Calculated properties

According to r2SCAN with spin–orbit coupling, zirconium pentatelluride (ZrTe5) (Cm, #8) has a valence-band spin splitting of 210 meV, a valence-band spin-splitting strength α_v of 3.3 eV Å, a spin-splitting energy ΔE (CB) of 94 meV and a coefficient α of the linear-in-k spin splitting in the conduction band of 2.1 eV Å.
According to r2SCAN with spin–orbit coupling, La5GaTe8 (I-4, #82) has a valence-band spin splitting of 16 meV, a spin-splitting energy ΔE (CB) of 0.00 meV and a coefficient α of the linear-in-k spin splitting in the conduction band of 0.05 eV Å.
At the r2SCAN with spin–orbit coupling level, Ba4OSe3 (Pmm2, #25) shows a valence-band spin splitting of 0.00 meV, a valence-band spin-splitting strength α_v of 0.17 eV Å and a spin-splitting energy ΔE (CB) of 0.00 meV.
At the r2SCAN with spin–orbit coupling level, C16H12Cl2OS (P21, #4) shows a valence-band spin splitting of 0.00 meV and a spin-splitting energy ΔE (CB) of 0.00 meV.
According to r2SCAN with spin–orbit coupling, Rb2NaI3 (Immm) has a valence-band spin splitting of 0.00 meV, a valence-band spin-splitting strength α_v of 0.00 eV Å, a spin-splitting energy ΔE (CB) of 0.00 meV and a coefficient α of the linear-in-k spin splitting in the conduction band of 0.00 eV Å.
According to r2SCAN with spin–orbit coupling, Rb4Au2IBr (P2/m) has a valence-band spin splitting of 0.00 meV, a valence-band spin-splitting strength α_v of 0.00 eV Å, a spin-splitting energy ΔE (CB) of 0.00 meV and a coefficient α of the linear-in-k spin splitting in the conduction band of 0.00 eV Å.
According to r2SCAN with spin–orbit coupling, C6H8N6 (C2/c) has a valence-band spin splitting of 0.00 meV, a valence-band spin-splitting strength α_v of 0.00 eV Å, a spin-splitting energy ΔE (CB) of 0.00 meV and a coefficient α of the linear-in-k spin splitting in the conduction band of 0.00 eV Å.
At the r2SCAN with spin–orbit coupling level, SrAgSb (P63/mmc) shows a valence-band spin splitting of 0.00 meV, a valence-band spin-splitting strength α_v of 0.00 eV Å, a spin-splitting energy ΔE (CB) of 0.00 meV and a coefficient α of the linear-in-k spin splitting in the conduction band of 0.00 eV Å.
At the r2SCAN with spin–orbit coupling level, Ca3La2N4 (C2/m, #12) shows a valence-band spin splitting of 0.00 meV, a valence-band spin-splitting strength α_v of 0.00 eV Å, a spin-splitting energy ΔE (CB) of 0.00 meV and a coefficient α of the linear-in-k spin splitting in the conduction band of 0.00 eV Å.
According to r2SCAN with spin–orbit coupling, SbBO3 (P-1, #2) has a valence-band spin splitting of 0.00 meV, a valence-band spin-splitting strength α_v of 0.00 eV Å, a spin-splitting energy ΔE (CB) of 0.00 meV and a coefficient α of the linear-in-k spin splitting in the conduction band of 0.00 eV Å.
At the r2SCAN with spin–orbit coupling level, Na2PtO2 (Immm, #71) shows a valence-band spin splitting of 0.00 meV, a valence-band spin-splitting strength α_v of 0.00 eV Å, a spin-splitting energy ΔE (CB) of 0.00 meV and a coefficient α of the linear-in-k spin splitting in the conduction band of 0.00 eV Å.
At the r2SCAN with spin–orbit coupling level, Rb2TiI4F2 (C2/m, #12) shows a valence-band spin splitting of 0.00 meV, a valence-band spin-splitting strength α_v of 0.00 eV Å, a spin-splitting energy ΔE (CB) of 0.00 meV and a coefficient α of the linear-in-k spin splitting in the conduction band of 0.00 eV Å.
At the r2SCAN with spin–orbit coupling level, Rb2Ag3Cl5 (C2/m, #12) shows a valence-band spin splitting of 0.00 meV, a valence-band spin-splitting strength α_v of 0.00 eV Å, a spin-splitting energy ΔE (CB) of 0.00 meV and a coefficient α of the linear-in-k spin splitting in the conduction band of 0.00 eV Å.
According to r2SCAN with spin–orbit coupling, LaY(AsO4)2 (I-4, #82) has a valence-band spin splitting of 0.00 meV and a spin-splitting energy ΔE (CB) of 0.00 meV.
At the r2SCAN with spin–orbit coupling level, Rb5NaAs2 (P63/mmc, #194) shows a valence-band spin splitting of 0.00 meV, a valence-band spin-splitting strength α_v of 0.00 eV Å, a spin-splitting energy ΔE (CB) of 0.00 meV and a coefficient α of the linear-in-k spin splitting in the conduction band of 0.00 eV Å.
According to r2SCAN with spin–orbit coupling, K3YAc2O6 (C2/m, #12) has a valence-band spin splitting of 0.00 meV, a valence-band spin-splitting strength α_v of 0.00 eV Å, a spin-splitting energy ΔE (CB) of 0.00 meV and a coefficient α of the linear-in-k spin splitting in the conduction band of 0.00 eV Å.
At the r2SCAN with spin–orbit coupling level, lithium sulphate (Li2SO4) (Cmcm, #63) shows a valence-band spin splitting of 0.00 meV, a valence-band spin-splitting strength α_v of 0.00 eV Å, a spin-splitting energy ΔE (CB) of 0.00 meV and a coefficient α of the linear-in-k spin splitting in the conduction band of 0.00 eV Å.
At the r2SCAN with spin–orbit coupling level, CsTcF8 (P4/nmm, #129) shows a valence-band spin splitting of 0.00 meV, a valence-band spin-splitting strength α_v of 0.00 eV Å, a spin-splitting energy ΔE (CB) of 0.00 meV and a coefficient α of the linear-in-k spin splitting in the conduction band of 0.00 eV Å.
At the r2SCAN with spin–orbit coupling level, Ta3TeI3Br4 (P3m1, #156) shows a valence-band spin splitting of 11 meV, a valence-band spin-splitting strength α_v of 0.15 eV Å, a spin-splitting energy ΔE (CB) of 23 meV and a coefficient α of the linear-in-k spin splitting in the conduction band of 0.09 eV Å.
At the r2SCAN with spin–orbit coupling level, Lu2CI2 (P-3m1, #164) shows a valence-band spin splitting of 0.00 meV, a valence-band spin-splitting strength α_v of 0.00 eV Å, a spin-splitting energy ΔE (CB) of 0.00 meV and a coefficient α of the linear-in-k spin splitting in the conduction band of 0.00 eV Å.
According to r2SCAN with spin–orbit coupling, orthorhombic silver sulphate has a valence-band spin splitting of 0.00 meV, a valence-band spin-splitting strength α_v of 0.00 eV Å, a spin-splitting energy ΔE (CB) of 0.00 meV and a coefficient α of the linear-in-k spin splitting in the conduction band of 0.00 eV Å.
According to r2SCAN with spin–orbit coupling, RbNaMgP2O7 (Pna21) has a valence-band spin splitting of 0.00 meV and a spin-splitting energy ΔE (CB) of 0.00 meV.
According to r2SCAN with spin–orbit coupling, Y5O4(TeO3)2Br3 (C2/m, #12) has a valence-band spin splitting of 0.00 meV, a valence-band spin-splitting strength α_v of 0.00 eV Å, a spin-splitting energy ΔE (CB) of 0.00 meV and a coefficient α of the linear-in-k spin splitting in the conduction band of 0.00 eV Å.
According to r2SCAN with spin–orbit coupling, HfNH (F-43m, #216) has a valence-band spin splitting of 6 meV and a spin-splitting energy ΔE (CB) of 0.00 meV.
According to r2SCAN with spin–orbit coupling, Na2MgCdF6 (P21/c, #14) has a valence-band spin splitting of 0.00 meV, a valence-band spin-splitting strength α_v of 0.00 eV Å, a spin-splitting energy ΔE (CB) of 0.00 meV and a coefficient α of the linear-in-k spin splitting in the conduction band of 0.00 eV Å.
According to r2SCAN with spin–orbit coupling, HgHI (C2) has a valence-band spin splitting of 35 meV, a valence-band spin-splitting strength α_v of 0.23 eV Å, a spin-splitting energy ΔE (CB) of 54 meV and a coefficient α of the linear-in-k spin splitting in the conduction band of 0.66 eV Å.
According to r2SCAN with spin–orbit coupling, CsYZnBr6 (P312, #149) has a valence-band spin splitting of 5 meV and a spin-splitting energy ΔE (CB) of 0.00 meV.
At the r2SCAN with spin–orbit coupling level, C10H8AgClN2 (C2/c) shows a valence-band spin splitting of 0.00 meV, a valence-band spin-splitting strength α_v of 0.00 eV Å, a spin-splitting energy ΔE (CB) of 0.00 meV and a coefficient α of the linear-in-k spin splitting in the conduction band of 0.00 eV Å.
According to r2SCAN with spin–orbit coupling, Rb5PTe (P4/mmm, #123) has a valence-band spin splitting of 0.00 meV, a valence-band spin-splitting strength α_v of 0.00 eV Å, a spin-splitting energy ΔE (CB) of 0.00 meV and a coefficient α of the linear-in-k spin splitting in the conduction band of 0.00 eV Å.
At the r2SCAN with spin–orbit coupling level, CsCl2F (P4/mmm, #123) shows a valence-band spin splitting of 0.00 meV, a valence-band spin-splitting strength α_v of 0.00 eV Å, a spin-splitting energy ΔE (CB) of 0.00 meV and a coefficient α of the linear-in-k spin splitting in the conduction band of 0.00 eV Å.
At the r2SCAN with spin–orbit coupling level, Bi2OSe2 (Cmc21, #36) shows a valence-band spin splitting of 41 meV and a spin-splitting energy ΔE (CB) of 730 meV.
At the r2SCAN with spin–orbit coupling level, C6H5N3O2 (P212121) shows a valence-band spin splitting of 0.00 meV and a spin-splitting energy ΔE (CB) of 0.00 meV.